Computed values

With LAK with a full core hole on r2SCAN geometries, we obtain for an O atom (neighbours Ga at 1.87 Å (which has 4 O), Ga at 1.92 Å (4 O), In at 2.15 Å (6 O)) in amorphous InGaZnO_x (In/Ga/Zn molar ratio 2/1/1) (undefected host, quenched structure no. 7, broadening width 1 eV, energies corrected to reproduce the experimental peak in ZnO) (remark: not checked against measurements; a learned potential made the glass) a peak absorption cross section at the oxygen K edge (1st peak out of 2) of 1.12 Mb and an O K-edge XAS intensity at the top of peak 2 of 2 (as a cross section) of 0.75 Mb.
Calculations on Si(OEt)4 adsorbed on fluorinated anatase TiO2(101), with 5.2 terminal F and 5.2 bridging F per nm² (undissociated, 0.86 molecules/nm²) with rev-vdW-DF2//r2SCAN+rVV10 (remark: not checked against measurements; the gap nearly closes, so it's sensitive to the cell and method) yield an energy of adsorption, negative when adsorption is favorable of -0.50 eV.
Calculations on the etch step *OH + *OH → *O + H2O(g) (H2O forming from OH and a neighbouring OH; once the site has reacted with 2 HCl) on bare α-Al2O3(1-102) slab (computational cell spanning 1.22 nm² in the surface plane) with rev-vdW-DF2//r2SCAN+rVV10 (remark: not checked against measurements; the initial surface may have a lower form) yield an energy change on reaction to the separated products of 3.70 eV and a reaction energy with the products still on the surface, before desorption of 1.38 eV.
Calculations on polar orthorhombic (Pca21) ZrO2 with Ti on 12.5% of the cation sites ((111) film at 0% biaxial strain, one quasi-random Zr28Ti4O64 cell, uniform polarization reversal with oxygen crossing the cation planes, through Pbcm) with r2SCAN+rVV10 yield a transition-state volume per cation of 32.75 Å^3 and a computed E_g (at the transition state) of 3.40 eV.
Calculations on a free-standing 2.04 nm diameter [010] nanowire of NiSi (Pnma) (92 atoms per repeat, as Ni46Si46) with DFT-r2SCAN yield a density of states at the Fermi level of 0.402 states/(eV atom).
With PBE0-D3(BJ)/SMD//B3LYP-D4, we obtain for the aqueous oxidation of the Si-Ge bond of Si(OH)2F-GeH3 (a cluster model of SiGe) by peracetic acid (3 further explicit waters, etchant at 1 mol/L, multistep oxidation) (remark: this method missed its lab check; ωB97M-V's barriers for Ge and SiGe are far above those from measured etch rates) a ΔG‡(25 °C, largest rise from reactants or any earlier minimum) of 54.6 kJ/mol and a lg(k/s⁻¹) per bond from Eyring theory at 25 °C and c(etchant) = 1 mol/L of 3.2.
With LC-ωPBE-D3(BJ)/SMD//B3LYP-D4, we obtain for Si–Ge bond cleavage in Si(OH)F2-GeH3 (a cluster model of SiGe) by F⁻ in aqueous solution (associative attack at 1 molar etchant, with 3 more water molecules included explicitly) (remark: this method missed its lab check; in ωB97M-V/SMD it lies below a neighboring minimum, so is no barrier from that side) a Gibbs free energy of the first transition state (Si-F bond formation) relative to the separated reactants at 25 °C of 22.4 kJ/mol, a Gibbs free energy of TS3 (H transfer) relative to the separated reactants at 25 °C of 52.0 kJ/mol and a ΔG(TS4) vs. separated reactants (H transfer, 25 °C) of 55.7 kJ/mol.
Calculations on a H–As defect pair (H_i–As_Ga) in ZB GaAs (charge +1, C3v symmetry, local vibrational mode: the highest of 2, mainly a stretch of As-H) with DFT-r2SCAN yield a harmonic wavenumber ν̃ of 2106 cm-1, a harmonic vibrational frequency (64-site supercell, single k-point) of 2083 cm-1 and a harmonic LVM frequency ω after D-for-H substitution at the defect of 1498 cm-1.
With r2SCAN ΔSCF, we obtain for an In atom (neighbours O at 2.07, 2.10, 2.25, 2.25, 2.26 and 2.39 Å; nearest metal Zn at 3.14 Å) in amorphous In-Ga-Zn oxide (In:Ga:Zn = 10:1:1) (defect-free, quenched sample 7) (remark: not checked against measurements; a learned potential made the glass) an In 3d binding energy relative to the average for indium in the defect-free film of 0.13 eV.
Calculations on a Si–Ge defect pair (Si_Zr–Ge_Zr) in m-ZrO2 (charge -2, C1 symmetry, local vibrational mode: the 3rd highest of 3, mainly a stretch of O-Si) with PBEsol at r2SCAN's lattice (remark: its lab check passed, but had no case like this; the structure may be metastable in r2SCAN) yield a harmonic wavenumber ν̃ of 834 cm-1.
Calculations on a Ge–C defect pair (Ge_Si–C_Si) in beta-Si3N4 (P6_3/m) (charge-state-specific ground-state geometry) with DFT-HSE06 (remark: the supercell may bias an open shell's anisotropy; its two charges lie on unlike sites or axes; not checked against measurements) yield a CTL (0/-1) referenced to the valence band edge, cell volume changed hydrostatically by +1.5% of 3.982 eV, an ε(0/-1) − E_VBM at -2% biaxial (001) strain of 4.211 eV, a (0/-1) charge transition level above the VBM at -1% strain under uniaxial stress along [100], most favorable defect orientation of 4.142 eV and a (0/-1) charge transition level above the VBM at +1% strain under uniaxial stress along [100], most favorable defect orientation of 4.135 eV.
With RPBE on rescaled PBEsol geometries, we obtain for the [010] step on the (100) surface of cubic Pt (Fm-3m) (vicinal model: unreconstructed (401), single-height steps, terrace width = 7.8 Å) (remark: such dipoles came out smaller than the few measured ones) an electric dipole moment of one repeat length of step (positive for work function change ΔΦ < 0) of 0.163 D.